ωB97M-V/SMD//B3LYP-D4 with no outer waters run on [Fe(C6H4O2)(OH)(H2O)2]⁻(aq), distorted trigonal bipyramidal, quintet, ligand bound by 2 phenolic O; ligand, in any protonation state: catecholate finished: lowest Wiberg bond order from Fe to the ligand's phenolic O = 0.21, highest Wiberg bond order from Fe to the ligand's phenolic O = 0.27, Wiberg bond order from Fe to hydroxide = 0.36, lowest Wiberg bond order from Fe to water = 0.11, highest Wiberg bond order from Fe to water = 0.14